Simulation summary

Bi2 Ge1 S4(011) (Pnma), S termination above BiS
functional: r²SCAN+rVV10
tensile surface stress averaged over directions: 0.2 N/m

Ag2 Ba5(110) (C2/c), Ba termination above BaAg
functional: r2SCAN
tensile surface stress averaged over directions: 0.4 N/m